Ca-Si co-doped h-BN-like AlN (8.33% Ca, 8.33% Si of cation sites), constrained to be planar (in-plane cell vectors of the wurtzite phase's (0001) plane scaled by -3% biaxial strain, one special quasi-random Al40Ca4Si4N48 cell) was studied in DFT-LDA (remark: the same calculation in HSE06 missed its lab check), where its theoretical bandgap (counting any defect levels) equals 2.1 eV.
Within ωB97M-V/SMD//B3LYP-D4, the aqueous reaction between the F⁻ anion and Si(CH2SiH3)2(OH)-CH2SiH3 (a cluster analogue of SiC or SiCO) that breaks the Si–C linkage (extra explicit waters: 3, etchant: 1 M, mechanism: direct (no adduct), path: alternative to the lowest found) (remark: this method missed its lab check) is found to have a Gibbs free energy of activation ΔG‡ at 25 °C for the greatest climb from the reactants or any previously reached minimum of 146.0 kJ/mol.
Within r²SCAN+rVV10, W(NtBu)2(NMe2)2 adsorbed on α-cristobalite SiO2(101) with 2.4 OSiMe3 and 2.4 OH per nm² (molecular adsorption, coverage 0.61 nm⁻²) (remark: one of several forms of this termination) is found to have a minimum non-bonding separation of adsorbate W from surface H of 3.44 Å and a largest adsorption-induced change in C-H bond length of 0.011 Å.
Within r2SCAN meta-GGA, hydrogen interstitial defect in a-In-Zn-O, In/Zn = 1/2 (q = 0, H–Zn = 1.66 and 1.80 Å, nearest O at 2.38 Å from H) (remark: a learned potential made the glass) is found to have a Bader charge on H of -0.33 e.
Within CCSD(T)//ωB97X-D3(BJ), gaseous Sc(NH2) (name: amidoscandium) (remark: not checked against measurements; spin-contaminated; not a one-electron transition, so may not be a spectrum's first strong band) is found to have a vertical ionization energy of 6.48 eV.
Within r²SCAN+rVV10, a single Cu adatom at a type-A step edge (square microfacet) of Rh(111) (remark: this method missed its lab check on barriers; the slab's magnetism may be an artefact) is found to have an activation energy for adatom hopping on the upper terrace of 0.119 eV, an activation energy for adatom hopping along the foot of the step of 0.501 eV, a step-edge crossing barrier for a downward hop, referenced to the adatom at the upper edge of 0.445 eV, an additional step-edge barrier for hopping down, taken as descent saddle energy minus terrace saddle energy of 0.378 eV, a step-descent barrier by exchange, from the upper step edge of 0.767 eV and an ESB for descent by exchange (descent transition state relative to terrace transition state) of 0.699 eV.
The reaction In (adatom) + Si (top layer) → In (top layer) + Si (adatom) (an adatom's exchange into the top layer) on clean Si(001)-2×1, strained by −1.5% in its plane (2.29 nm² cell) was studied in RPBE//r²SCAN+rVV10 (remark: not checked against measurements), where its activation energy barrier (Ea) equals 1.69 eV and its Ea,rev equals 0.64 eV.
Within rev-vdW-DF2, the reaction dmap* + H2O* → Hdmap* + OH* on Cu(111) (Hdmap: 1-dimethylamino-2-propanol, dmap: 1-dimethylamino-2-propoxide) is found to have an O-H bond length in the transition state (breaking bond) of 1.39 Å, an O···H distance in the TS geometry (bond making) of 1.08 Å, a magnitude of the imaginary frequency at the transition state in the rigid-slab approximation of 17 cm-1, a net adsorbate charge at the transition state from Bader analysis of -0.57 e and a ZPE(TS) − ZPE(reactant state) of -0.03 eV.
Within HSE06 on r²SCAN geometries, an O atom (bonded to 1 In, 1 Ga and 1 Zn; 3.91 Å from the defect) at an O vacancy holding one H (charge -1; as H on metal; the missing O was bonded to 1 In, 2 Ga and 1 Zn; nearest metals Ga at 1.9 Å, Ga at 2.2 Å, In at 2.3 Å, Ga at 2.9 Å and Zn at 3.0 Å) in low-density a-InGaZnO4 (ρ = 4.75 g/cm³) (remark: such values missed their lab check; a learned potential made the glass; metals trap two of the electrons, and in HSE06 such forms are almost never as stable as charge +1) is found to have a NQCC C_Q for ¹⁷O of 6.48 MHz.
Within scalar-relativistic Hartree-Fock, an isolated pair of neutral Y and Pt atoms (lowest electronic state found, relative to the separate atoms) (remark: not checked against measurements; lacks spin-orbit coupling, which matters here) is found to have an interatomic potential energy U(r) at r = 1.8 Å of 3.462 eV and an interatomic potential energy U(r) at r = 2 Å of -0.206 eV.
An O atom (bonded to 2 In and 1 Ga; 3.46 Å from the defect) at an O vacancy (charge +2; the missing O was bonded to 4 In; nearest metals In at 2.0 Å, In at 2.2 Å, In at 2.5 Å, Ga at 3.2 Å and In at 3.5 Å) in indium gallium oxide (amorphous, 1 In per 2 Ga) was studied in LAK on r²SCAN geometries (remark: such values missed their lab check; a learned potential made the glass; includes a lasting rearrangement of the glass; the sign means little, as η is near 1), where its NQCC C_Q for ¹⁷O equals 5.74 MHz.
Interstitial B in zinc-blende AlAs in F-43m (charge +1, no free-carrier scattering, 1e20 defects/cm³, 300 K, relaxation-time approximation) was studied in PBEsol (partly with r²SCAN force constants) + T-matrix and Boltzmann transport (remark: the same calculation in r2SCAN missed its lab check on dopants that give free carriers; the defect's scattering is probably a little low; from a small supercell, whose images affect the defect strongly; rough, as a distortion around the defect is nearly unstable; rough, as it relaxed to another structure than r2SCAN's; that move may be an artifact of one k-point), where its phonon frequency f_50 at 50% of the accumulated κph equals 1.8 THz and its MFP at the 50% point of the phonon thermal conductivity accumulation function equals 150 nm.
the aqueous cleavage of the Si-O bond of Si(OH)2F-OSiH3 (a cluster model of SiO2) by H2SO4 (3 further explicit waters, etchant at 1 mol/L, its parts already together, associative path) was studied in ωB97M-V/SMD//B3LYP-D4 (remark: this method missed its lab check), where its gas-phase electronic energy component of the Gibbs free energy of activation at 25 °C equals -12.1 kJ/mol, its ΔΔG‡_solv (continuum model, 25 °C) equals 15.6 kJ/mol, its zero-point component ΔE_ZPE of the Gibbs activation energy at 25 °C equals 5.8 kJ/mol, its thermal enthalpy term in the activation free energy at 25 °C equals -5.0 kJ/mol and its −TΔS‡ at 25 °C equals 66.8 kJ/mol.
Within B3LYP-D4/C-PCM, the second transition state in the aqueous cleavage of the Si-O bond of Si(OH)2F-OSiH3 (a cluster model of SiO2) by acid hydrolysis with H3O⁺ (2 further explicit waters, etchant at 1 mol/L, associative path; at this point: H transfer) (remark: the vibrations don't confirm a saddle) is found to have a d(Si–O) for the bond to the leaving group of 1.885 Å.
One H2O molecule in a-Si:H supercell of composition H12Si108 (hydrogen atomic fraction 10%) was studied in rev-vdW-DF2 on r²SCAN+rVV10 geometries (remark: not checked against measurements; a learned potential made the glass; for the intact gas, which may also react with the glass; in some cells the gas is partly an ion, which semilocal DFT favours, or a lower path may be missing, or what the saddle joins is unconfirmed, or one of the path's saddles is unconfirmed, so the barrier may be too low), where its median permeation activation energy EP (5 cells, maximum along the most favorable pathway through the glass, measured from the free gas) equals 2.50 eV and its median percolation barrier for diffusion through 5 glass cells, each measured from its deepest site equals 3.07 eV.
CHCHNH* → CHCHN* + H* on Al/Ni-terminated NiAl(110) was studied in rev-vdW-DF2 (remark: this method missed its lab check), where its reaction barrier measured from the adsorbed reactant equals 1.32 eV.
Within HSE06 hybrid DFT, an oxygen divacancy in α-quartz GeO2 (lowest-energy configuration for each charge state) (remark: not checked against measurements) is found to have a P_min (q = 0), lowest principal value of the elastic dipole tensor Pij (P > 0 for expansion) of -10.5 eV, an intermediate eigenvalue of the elastic dipole tensor in charge state 0 (positive for lattice expansion) of -2.9 eV and a largest principal value of the elastic dipole tensor in charge state 0 (positive for lattice expansion) of -0.9 eV.
Randomly placed Al vacancies in Al3V in I4/mmm (D022 structure, 6.2 per 100 lattice sites, or 8% of the Al sites, begun with parallel moments) was studied in DFT (PBEsol) (remark: a cell changed shape, which a film might not allow), where its typical dNN(V–V) equals 3.62 Å, its typical separation of V from its nearest Al neighbour equals 2.58 Å and its typical dNN(Al–Al) equals 2.62 Å.
Within PBE0-D3(BJ)/SMD//B3LYP-D4, H3PO4-assisted hydrolysis of the Si–N bond in the SiCN cluster model Si(NH2)3-NHCH3 in aqueous solution (3 additional explicit water molecules, 1 M etchant, associative mechanism, second alternative to the lowest pathway found) (remark: this method missed its lab check; ωB97M-V's Si-N barriers are far below those from measured etch rates) is found to have a Gibbs free energy of activation ΔG‡ at 25 °C for the greatest climb from the reactants or any previously reached minimum of 48.4 kJ/mol.
Within ωB97M-V/SMD//B3LYP-D4 with no outer waters, the aqueous conversion of [Mg(OH)2(H2O)4] (distorted octahedral, singlet) to [Mg(OH)2(H2O)2] (tetrahedral, singlet) (liquid water as the balancing species) (remark: not checked against measurements) is found to have a change in standard Gibbs free energy at 25 °C of -14.4 kJ/mol.
Within r²SCAN-D4//ωB97X-D3(BJ), dissociative electron capture by gaseous HfCl2(OH) to form the HfCl2⁻ anion and neutral OH (remark: not checked against measurements) is found to have a minimum energy thermochemically required for the reaction at 0 K of 4.58 eV.
CH3 adsorbed on O-precovered (16.7 nm⁻²) Al-terminated RuAl(100) (slab area 1.07 × 10⁻¹⁴ cm² per cell) was studied in optB88-vdW//rev-vdW-DF2 (remark: the same calculation in rev-vdW-DF2 missed its lab check on clean surfaces; the surface itself rearranges; the layer rearranges into a lower form than its reference; an adsorbed state may be short-lived; the layer has a lower arrangement that the search missed), where its energy of adsorption (negative = exothermic) equals -0.59 eV and its weakening of adsorption relative to the clean surface (positive if weaker) equals 1.80 eV.
LuRuGe in No. 62 (structure optimized with r2SCAN, axes chosen so that c > a > b) was studied in HSE06 hybrid DFT, where its product of bulk resistivity and electron mean free path for current along a, with constant mean free path equals 30.1 ×10⁻¹⁶ Ω m², its (ρ₀λ)_b, constant mean free path equals 10.1 ×10⁻¹⁶ Ω m², its ρ₀λ product along c (constant mean free path approximation) equals 15.4 ×10⁻¹⁶ Ω m² and its resistivity times electron mean free path (same λ for all states, from the directional mean of the conductivity) equals 15.2 ×10⁻¹⁶ Ω m².
Within DD-RSH-CAM, substitutional As on the Hf site in polar orthorhombic HfO2 in No. 29 (remark: this method missed its lab check) is found to have a max. stable charge state q of 1 e and a q_min (lowest stable charge state) of -1 e.